Calculated properties

crystal	case	method	remark	energy of the transition state relative to the gas-phase reactant [eV]
the reaction RuCp2* → Ru(cyclo[CCHCHCHCH])(Cp)* + H* on Ru(0001) precovered with 3.8 CO per nm²	1.59 nm² cell	r2SCAN+rVV10//rev-vdW-DF2	the same calculation in rev-vdW-DF2 missed its lab check on clean surfaces' barriers; any barrier to entering the layer is left out	-1.41
loss of one O atom from adsorbed MoO₂F₂ to the Mo(110) surface, leaving MoOF₂* and O*, at an aluminum precoverage of 14.3 atoms per nm²	surface cell area 1.12 nm²	rev-vdW-DF2	this method missed its lab check on clean surfaces' barriers	-2.86